r2SCAN+rVV10 run on InGaS2 (P21/m), (010) surface, 9.2 Å film finished: ionization potential (IP) = 5.04 eV
r2SCAN run on marrite (PbAgAsS3), (001) slab, 10.9 Å film finished: ionization potential (IP) = 5.62 eV
PBEsol run on Al2GeTe (I-42d), (110) surface, 10.5 Å film finished: ionization potential (IP) = 4.81 eV
optB88-vdW run on tetragonal AuCuCs2Cl6(100) surface (I4/mmm), 7.1 Å film finished: ionization potential (IP) = 6.24 eV